Computed values

crystal  symmetry  case  functional  mean-field Néel temperature T_N from linear-response theory [K]
LiNi₂FeO₄  I4/mmm, #139  transition: Néel  r2SCAN linear response, mean field  629
NiCoO₂  P4/mmm, #123  -  r2SCAN linear response  556